compound  functional  remark  log10 of the hole concentration in cm⁻³  acceptor energy level [eV]  log10 concentration at the solubility limit (at./cm³)  thermodynamic supersaturation [eV]
3C polytype of SiC containing 10^20.4 Al dopant atoms/cm³ after growth at 1725 °C in a 10^−1 bar hydrogen ambient with anion share 0.9  VASP (PBEsol with hybrid band edges)  hydrogen from H2 or its compound with the anion, whichever gives it the lower chemical potential  20.30  0.0839  19.59  0.582